First-principles data

We ran hybrid DFT (HSE06) on InGa2BP4 [P-4m2] and found that its theoretical band gap is 1.23 eV.